Calculated properties

MnSbS2Br (space group C2/m) | r2SCAN+rVV10 | mh* (2° from a*) 0.54 mₑ | hole effective mass along the b axis 0.70 mₑ | hole effective mass at 2 degrees from the crystallographic c direction 4.6 mₑ